Task: estimate the DFT-HSE06 result for Co5Ni7B4 (space group No. 1).
Answer: DOS within ~0.4 eV of E_F 0.207 states/eV per atom, spin polarization around the Fermi energy 0.77 % and largest local spin magnetic moment μ_spin 2.127 μ_B

Q: What does HISS give for a Sc5SbTe4(1 0 0) slab (space group No. 87) (9.2 Å film) (remark: doubtful: it includes the strain energy of another functional's geometry)?
A: The specific surface energy is 0.59 J m-2.

Task: estimate the DFT-HSE06 result for Mg3InAlO6 (space group No. 160).
Answer: calculated maximum gap around the Fermi energy 4.304 eV and calculated gap between the highest occupied and lowest unoccupied levels 4.304 eV

Q: What does DFT-PBEsol give for Nb_Ta in CuTa2O6 (space group No. 44) (1 in 8)?
A: The total magnetic moment per cell is 4 μ_B and the largest local spin magnetic moment μ_spin is 0.578 μ_B.

Task: estimate the r²SCAN+SOC result for a MgCu2In(1 1 0) slab (space group No. 225) (8.9 Å film) (remark: doubtful: it includes the strain energy of another functional's geometry).
Answer: specific surface energy 0.89 J m-2

Q: What does MACE-MPA-0 (machine-learned potential) give for Au3Sn3BiSb2 (space group No. 1)?
A: The average volume per atom is 26.7 A^3/atom.

Task: estimate the EAM (force field) result for Ag3Al (space group C2/m).
Answer: average volume per atom 16.9 A^3/atom

Task: estimate the MACE-MPA-0 (machine-learned potential) result for V_Se^0 (next to 1 Cd, 1 Mg and 2 Zn) in MgCdZnSe3 (space group No. 8) (36-atom cell, from the pure elements).
Answer: defect formation enthalpy ΔH_f 3.25 eV

Q: What does DFT-r2SCAN give for a Rb2TcCl2Br4(1 0 1) slab (space group No. 139) (11.7 Å film)?
A: The DOS within ~0.2 eV of E_F is 1.475 states/eV per atom.

Task: estimate the r²SCAN+D3(BJ)-ATM result for a neutral Pd vacancy in BaCa3Pd (space group I4mm) (25-atom cell, from the pure elements).
Answer: defect formation enthalpy ΔH_f 1.56 eV

Q: What does DFT-r2SCAN give for a Pb3SSe2(11-20) slab (space group No. 164) (8.5 Å film)?
A: The VBM depth below vacuum is 4.76 eV.

Q: What does vdW-DF2 give for the (100) surface of YPd3Au4 (space group I4/mmm) (10.2 Å film)?
A: The DOS within ~0.2 eV of E_F is 0.418 states/eV per atom.

Q: What does r²SCAN+D3(BJ) give for a sheet of Ni3GaTe2 (space group P63/mmc) (1 layer)?
A: The E_form is -0.23 eV/atom.

Task: estimate the PBEsol+SOC result for Au_Mg in Ca3MgO4 (space group No. 47) (1 in 4).
Answer: total magnetic moment per cell 0.987 μ_B, largest local spin magnetic moment μ_spin 0.438 μ_B and maximum absolute local orbital moment 0.298 μ_B

Task: estimate the DFT-HSE06 result for Ti5WZn2 (space group No. 139) (remark: doubtful: it includes the strain energy of another functional's geometry).
Answer: E_form -0.06 eV/atom

Task: estimate the DFT-r2SCAN result for a Mn2Rh3Ge(0 1 0) slab (space group No. 65) (6.4 Å film).
Answer: specific surface energy 1.66 J m-2